Computed values

[PBE+U] LiCrW2O8 (space group C2/c): lattice constant a = 9.382 Å, lattice constant b = 11.48 Å, lattice constant c = 5.020 Å, β of the conventional cell = 91.20 °
[DFT (PBE)] Ta7W (space group Im-3m, No. 229): lattice constant a = 6.592 Å, density = 16.82 g/cm³, mean distance to the nearest neighbour = 2.854 Å, shortest distance from Ta to its first shell of neighbours = 2.854 Å, longest distance from Ta to its first shell of neighbours = 2.854 Å